First-principles data

Within r2SCAN, a regular Si-Si bond with added H near the interface of SiO2 on relaxed Si0.25Ge0.75(001) (0.7 Å into the Si0.25Ge0.75 from interface 2) (remark: one site in one model; not checked against measurements) is found to have a hydrogen binding energy relative to the interstitial 8.6 Å inside Si0.25Ge0.75, with the Fermi level at the valence band maximum of Si0.25Ge0.75 (positive if bound) of 0.54 eV.